Calculated properties

## silanol-terminated SiO2 (α-cristobalite, (101) face) with 4.9 single ≡Si–OH sites per nm², C atom (in CH5InN; bonded to 3 H and In) of the adsorbed product of the step O-InMe2* + NH3 → O-InMe(NH2)* + CH4 (earlier: InMe3 binds at O-H and loses Me as CH4), coverage 0.61 per nm²
PBEsol ΔSCF on r²SCAN+rVV10 geometries results
remark: not checked against measurements; the product may have lower forms
ΔEB(C 1s) relative to gas-phase TMIn (C bound to 3 H and In): 0.72 eV

## fluorinated m-HfO2(-111) at a coverage of 18.3 F atoms nm⁻², C atom (bonded to O and 2 C) of intact adsorbed acetone, coverage 0.76 per nm²
r²SCAN ΔSCF on r²SCAN+rVV10 geometries results
remark: not checked against measurements; the surface is metastable, as it has a lower form; a bond of the surface opens; less sure, as electrons probably drifted into a level that the hole pulls down
core-level C 1s binding-energy shift (relative to C bonded to O and 2 C in gaseous acetone): 1.38 eV
final-state (screening) part of the C 1s shift (relative to C bonded to O and 2 C in gaseous acetone): -1.53 eV

## bare (10-10)-oriented β-Si3N4 surface, C atom (in CH3Al; bonded to 3 H and Al) of reacted AlMe3 (split into CH3Al (on N) and 2 × CH3 (on Si)), coverage 0.76 per nm²
HSE06 ΔSCF on r²SCAN+rVV10 geometries results
remark: not checked against measurements; other products may be lower
chemical shift of the carbon 1s binding energy relative to carbon bound to 3 H and Al in vapour-phase trimethylaluminium: 0.35 eV

## (2×1)-reconstructed Si(100) surface with each dimer atom capped by one Cl, C atom (in C2H2; bonded to H and C, and to Si of the surface) of reacted C2H2 (turned into C2H2Cl (with Cl from the slab, on Si)), coverage 0.85 per nm²
PBEsol ΔSCF on r²SCAN+rVV10 geometries results
remark: not checked against measurements; other products may be lower
C 1s BE shift (ref. C bound to H and C in C2H2 gas): -2.27 eV

## am-Al2O3 with a surface OH concentration of 7.2 per nm², C atom (bonded to 3 H and Hf) of intact adsorbed Hf(MeCp)2Me(OMe), coverage 0.45 per nm²
HSE06 ΔSCF on r²SCAN+rVV10 geometries results
remark: not checked against measurements; one small patch, and a learned potential made the glass; the surface is metastable, as it has a lower form; a bond of the surface opens
core-level C 1s binding-energy shift (relative to C bonded to 3 H and Hf in gaseous Hf(MeCp)2Me(OMe)): -0.46 eV

## SiO2 on the basal planes of 4H-SiC, C atom (bonded to 1 Cl at 1.77 Å and 3 Si at 1.87 to 1.88 Å; bonded to the added Cl; 1.0 Å into the 4H-SiC from the interface at the C face (000-1) of 4H-SiC) at a C dangling bond (backed by three Si) with added Cl (charge 0; 0.1 Å into the 4H-SiC from the interface at the C face (000-1) of 4H-SiC) in a stack
PBEsol ΔSCF on HSE06 geometries results
remark: atoms' shifts narrowly missed their lab check; one small model of the interface
XPS binding-energy shift of C 1s from the same atom's defect-free value: 1.12 eV
initial-state component of the C 1s CLS vs. the same atom in the defect-free cell: 1.28 eV
final-state relaxation contribution to the C 1s BE shift vs. the same atom with no defect: -0.16 eV

## clean monoclinic ZrO2(-111) surface, C atom (bonded to 3 H and Al, and to Zr of the surface) of intact adsorbed AlMe2Cl, coverage 0.75 per nm²
PBEsol ΔSCF on r²SCAN+rVV10 geometries results
remark: not checked against measurements
shift in C 1s binding energy from that of C bonded to 3 H and Al in gas-phase dimethylaluminum chloride (DMAC): -1.35 eV

## clean Ru(0001) surface, C atom (bonded to H, 2 C and Ru; one of 5 alike) of intact adsorbed Ru(EtCp)2, coverage 0.99 per nm²
PBEsol ΔSCF on r²SCAN+rVV10 geometries results
remark: not checked against measurements; at best metastable, as a reacted form is lower; the hole is probably overscreened in this small cell; a charge-transfer final state, so the main line may lie higher
core-level C 1s binding-energy shift (relative to C bonded to H, 2 C and Ru in gaseous Ru(EtCp)2, a mean over 5 such atoms, after adding the adsorbate-free surface's work function): 0.49 eV

## bare (101) surface of anatase TiO2, C atom (bonded to 3 H and O) of intact adsorbed SiMe3(OMe), coverage 0.86 per nm²
PBEsol ΔSCF on r²SCAN+rVV10 geometries results
remark: not checked against measurements
C 1s CLS relative to the C bound to 3 H and O in gas-phase SiMe3(OMe): -0.23 eV